Simulation summary

At the LAK level, La2FeCoO6 in C2/m (remark: doubtful: it includes the strain energy of another functional's geometry) shows a relative energy vs. P-1 ordering of 55.99 meV per atom.